First-principles data

Cr3F7 [Cmmm] / r2SCAN+U / net magnetic moment: 0.00 μB/atom
RbS₃Ta [Pnma] / r2SCAN+rVV10 / volume: 27.0 Å³/atom